Compound & Symmetry & System & Method & Remark & Surface energy per unit area [J/m²] \\
\hline
Ag4Al & I4/m & (110) surface, 4.5 Å film & EAM (force field) & - & 1.15 \\
Ba-Sr-Pt-Zn compound BaSrPtZn & #160 & (11-20) facet, slab thickness = 6.7 Å & SevenNet-0 (machine-learned potential) & - & 0.38 \\
BaIrP (barium iridium phosphide) & #64 & (0 0 1) facet, slab thickness = 11.5 Å & DFT-HSE06 & doubtful: it includes the strain energy of another functional's geometry & 1.45 \\
K$_2$AgVSe$_4$ (potassium silver vanadium selenide) & #70 & (1 0 0) facet, slab thickness = 7.3 Å & PET-OMat-S (machine-learned potential) & - & 0.66 \\
Ca-Mg-Ag compound Ca$_2$Mg$_3$Ag & #194 & (10-10) facet, slab thickness = 5.3 Å & DFT-PBEsol & - & 0.71 \\
Sc$_3$P$_2$ (scandium phosphide) & #62 & (0 1 0) facet, slab thickness = 7.5 Å & MS-B86bl & doubtful: it includes the strain energy of another functional's geometry & 1.54 \\
LaCoSb$_2$ (lanthanum cobalt antimonide) & #129 & (1 0 0) facet, slab thickness = 10.9 Å & HISS & doubtful: it includes the strain energy of another functional's geometry & 0.89 \\
Co-Ga-Al compound CoGa$_2$Al$_6$ & #71 & (0 1 0) facet, slab thickness = 11.9 Å & MACE-MPA-0 (machine-learned potential) & - & 1.06 \\
chalcopyrite copper gallium selenide (1 1 0) surface & #122 & slab thickness = 5.9 Å & DFT-PBEsol & - & 0.40 \\
pseudobrookite Sc$_2$TiO$_5$ (0 0 1) surface & - & slab thickness = 10.0 Å & r²SCAN+D3(BJ) & - & 1.23 \\
Pd$_5$NiGeSi$_2$ (0 1 0) surface & #38 & slab thickness = 11.3 Å & HSE03 & doubtful: it includes the strain energy of another functional's geometry & 1.44 \\
Pt-Sn compound Pt$_2$Sn & #139 & (1 0 0) facet, slab thickness = 3.9 Å & PET-MAD-S 1.6 (machine-learned potential) & - & 1.47 \\
Ta$_2$WTiC$_4$ (tantalum tungsten titanium carbide) & #119 & (1 0 0) facet, slab thickness = 4.4 Å & DFT-r2SCAN & - & 1.69 \\
La$_2$Pd$_6$B (lanthanum palladium boride) & #164 & (0001) facet, slab thickness = 5.3 Å & SevenNet-0 (machine-learned potential) & - & 0.63 \\
W-Ir compound WIr$_3$ & #221 & (1 1 1) facet, slab thickness = 8.9 Å & r²SCAN+rVV10 & doubtful: it includes the strain energy of another functional's geometry & 2.84 \\
Ba-Sr-Ir-Ga compound BaSrIrGa & #160 & (11-20) facet, slab thickness = 4.3 Å & DFT-PBEsol & - & 0.57 \\
Nb-Pd compound Nb$_5$Pd$_2$ & #139 & (1 0 0) facet, slab thickness = 4.9 Å & DFT-r2SCAN & - & 2.39 \\
CsKPdH$_4$ (cesium potassium palladium hydride) & #119 & (1 0 0) facet, slab thickness = 15.2 Å & PET-MAD-S 1.6 (machine-learned potential) & - & 0.17 \\
Co-Ag-Cu compound Co$_3$AgCu$_2$ & #156 & (11-20) facet, slab thickness = 6.4 Å & EAM (force field) & - & 1.64 \\
Sc$_2$WBiO$_8$ (scandium tungsten bismuth oxide) & #65 & (0 1 0) facet, slab thickness = 10.3 Å & DFT-HSE06 & doubtful: it includes the strain energy of another functional's geometry & 0.55 \\
manganese(IV) oxide (MnO$_2$) & #87 & (1 1 0) facet, slab thickness = 20.6 Å & DFT-r2SCAN & not the ground state & 0.92 \\
La$_2$NiGaSi$_2$ (lanthanum nickel gallium silicide) & #44 & (0 1 0) facet, slab thickness = 4.2 Å & DFT-PBEsol & - & 1.40 \\
Pd-Au-Zn compound Pd$_2$AuZn$_6$ & #189 & (10-10) facet, slab thickness = 19.1 Å & DFT-PBEsol & - & 1.32 \\
Ni-Sn compound Ni$_3$Sn & #139 & (1 0 0) facet, slab thickness = 7.5 Å & r²SCAN+rVV10 & - & 2.17 \\